Computed values

## B2 HfPt in Pm-3m
DFT (LDA) results
C44: 51.59 GPa
polycrystalline Poisson's ratio ν (Hill average): 0.430
polycrystalline longitudinal elastic wave velocity v_l: 3.734 km s⁻¹
isotropic aggregate V_S: 1.312 km s⁻¹
Debye temperature derived from elastic moduli: 171.2 K

## tetragonal CuCoNi in No. 107
EAM (force field) results
C44: 104.3 GPa
polycrystalline Poisson's ratio ν (Hill average): 0.304
polycrystalline longitudinal elastic wave velocity v_l: 5.315 km s⁻¹
isotropic aggregate V_S: 2.820 km s⁻¹
Debye temperature derived from elastic moduli: 418.5 K